Calculations on the reaction MoCpN(CO)2* → MoCpN(CO)* + CO* on Mo(110) with harmonic transition-state theory on r²SCAN+rVV10//rev-vdW-DF2 (remark: the same calculation in rev-vdW-DF2 missed its lab check on barriers) yield a log10 of the forward rate constant in s⁻¹ at 200 °C of 2.0, a log10 of the forward rate constant in s⁻¹ at 300 °C of 4.0, a log10 of the forward rate constant in s⁻¹ at 400 °C of 5.4 and a log10 k_b (s⁻¹ per site, unit coverages) at 300 °C of 6.9.